DFT results

## NaNdO2 (space group I41/amd, no. 141), (105) surface
r2SCAN results
surface energy: 0.9 J/m²

## Rb2HfF6 (space group P-3m1, no. 164)
the study of doping limits (r2SCAN, against HSE06's band edges) results
n-type doping limit below the conduction-band bottom: 0.97 eV
p-type doping limit above the valence-band top: 1.07 eV

## La35LuMo6O72 (space group P1, no. 1)
HSE06 results
calculated band gap with spin-orbit coupling: 3.68 eV

## ScMo (space group Fd-3m, no. 227), (100) surface
r2SCAN results
work function: 3.2 eV

## KFeTi3O8 (space group Cm)
r2SCAN+U results
energy of a vacancy of O in a face: 4.05 eV

## SrY2Te4 (space group P2/m)
r2SCAN+rVV10 results
volume: 36 Å³ per atom

## SrBiO2(NO3) (space group Cmcm, no. 63)
HSE06 results
calculated least direct gap: 3.65 eV
calculated band gap with spin-orbit coupling: 3.47 eV

## Y2Ni12Si7 (space group P-6, no. 174), (10-10) surface
the study of adsorption in HSE06+D4 (starting from r2SCAN's structures) results
remark: on one of two sides that nearly tie
adsorption energy of CO by HSE06+D4: -1.90 eV
adsorption energy of H less that of CO by HSE06+D4: 0.92 eV

## Cu3InO6 (space group Cmmm, no. 65), (131) surface
r2SCAN results
remark: may be polar
surface energy: 1.1 J/m²

## VMoC (space group P3m1, no. 156)
PBEsol results
density: 7.70 g/cm³
energy above competing phases: 58 meV/atom
states at Fermi level: 0.47 per eV per atom

## Ti10CuSn6 (space group P-31m, no. 162)
r2SCAN results
formation energy: -0.4 eV per atom

## Cd11Pt(CN2)12 (space group C2/m, no. 12), (33-1) surface
r2SCAN results
surface energy: 0.4 J/m²